DFT results

Formula, Method, Remark, Result
Ge2ON2 (110) deposited on 4H SiC (11-20), r2SCAN+rVV10, -, work of separation (WoS) 3.44 J/m²; shortest interatomic distance across the interface 1.79 Å; interface dipole potential -0.871 eV
cubic La (100) deposited on LiCl (100), r2SCAN+rVV10, this method failed a lab check: work of separation, work of separation (WoS) 0.618 J/m²
YP (100) deposited on CaS (100), r2SCAN+rVV10, this method failed a lab check: work of separation, work of separation (WoS) 1.50 J/m²
P63/mmc PdTe(10-10) on P21/c La2SiO5(010), r2SCAN+rVV10, this method failed a lab check: work of separation, work of separation (WoS) 0.399 J/m²
P42/nmc HfO2(101) on P-3m1 Tm2O2S(0001), r2SCAN+rVV10, -, work of separation (WoS) 2.85 J/m²; shortest interatomic distance across the interface 2.10 Å; interface dipole potential 0.948 eV
Ir (111) deposited on Ta (111), r2SCAN+rVV10, -, work of separation (WoS) 5.45 J/m²; shortest interatomic distance across the interface 2.48 Å; work function of Ir minus that of Ta 1.69 eV
Fm-3m ScS(100) on P-3m1 PtSe2(0001), r2SCAN+rVV10, -, work of separation (WoS) 0.799 J/m²; shortest interatomic distance across the interface 2.66 Å; work function of ScS minus that of PtSe2 -2.10 eV
LaS (100) deposited on ZrN (100), r2SCAN+rVV10, -, work of separation (WoS) 0.992 J/m²; shortest interatomic distance across the interface 2.71 Å; work function of LaS minus that of ZrN -0.0927 eV
MgBr2 (0001) deposited on Mg4Nb2O9 (0001), r2SCAN+rVV10, -, work of separation (WoS) 0.319 J/m²; shortest interatomic distance across the interface 2.87 Å; interface dipole potential -0.0259 eV
SrF2 (111) deposited on Zr3GeO8 (001), r2SCAN+rVV10, -, work of separation (WoS) 1.14 J/m²; shortest interatomic distance across the interface 2.26 Å; interface dipole potential -1.79 eV
Co2MnGe (110) deposited on LaZn5 (10-10), r2SCAN+rVV10, -, work of separation (WoS) 3.11 J/m²; shortest interatomic distance across the interface 2.36 Å; work function of Co2MnGe minus that of LaZn5 0.550 eV
Fm-3m CaTe(100) on Pmn21 Te2SO7(010), r2SCAN+rVV10, -, work of separation (WoS) 0.292 J/m²; shortest interatomic distance across the interface 2.38 Å; interface dipole potential 0.0869 eV
RbLuSe2 (10-14) deposited on RbHoSe2 (10-14), r2SCAN+rVV10, -, work of separation (WoS) 0.936 J/m²; shortest interatomic distance across the interface 2.83 Å; interface dipole potential 0.0170 eV
"P63/mmc TaS2(0001) on Pnma NiSi(001), fit 3", r2SCAN+rVV10, -, work of separation (WoS) 1.35 J/m²; shortest interatomic distance across the interface 2.19 Å; work function of TaS2 minus that of NiSi 1.47 eV
NaYS2 (0001) deposited on RbLuS2 (0001), r2SCAN+rVV10, -, work of separation (WoS) 1.18 J/m²; shortest interatomic distance across the interface 3.05 Å; interface dipole potential 1.81 eV
"Au (111) deposited on PbBr2 (100), lattice match 4", r2SCAN+rVV10, this method failed a lab check: work of separation, work of separation (WoS) 0.335 J/m²
AgCl (100) deposited on Bi2Se3O10 (100), r2SCAN+rVV10, -, work of separation (WoS) 0.354 J/m²; shortest interatomic distance across the interface 2.40 Å; interface dipole potential -0.235 eV
BeO (11-20) deposited on Er2O2Se (0001), r2SCAN+rVV10, -, work of separation (WoS) 1.56 J/m²; shortest interatomic distance across the interface 1.63 Å; interface dipole potential 0.561 eV
ZnO (0001)A deposited on YOF (0001), r2SCAN+rVV10, -, work of separation (WoS) 1.05 J/m²; shortest interatomic distance across the interface 2.15 Å; interface dipole potential 0.602 eV
R-3c Al2O3(01-12) on Pbca HfO2(001), r2SCAN+rVV10, -, work of separation (WoS) 3.09 J/m²; shortest interatomic distance across the interface 1.77 Å; interface dipole potential -1.19 eV
CaZrO3 (010) deposited on GaP (110), r2SCAN+rVV10, -, work of separation (WoS) 1.14 J/m²; shortest interatomic distance across the interface 1.98 Å; interface dipole potential -1.79 eV
BaS3 (101) deposited on Zn3Mo2O9 (001), r2SCAN+rVV10, -, work of separation (WoS) 0.772 J/m²; shortest interatomic distance across the interface 2.31 Å; interface dipole potential -0.912 eV
"Ni3Se2 (10-11) deposited on BaSnO3 (100), lattice match 3", r2SCAN+rVV10, this method failed a lab check: work of separation, work of separation (WoS) 0.826 J/m²
CaMg2N2 (10-11) deposited on CdCN2 (01-12), r2SCAN+rVV10, -, work of separation (WoS) 1.05 J/m²; shortest interatomic distance across the interface 2.16 Å; interface dipole potential -1.09 eV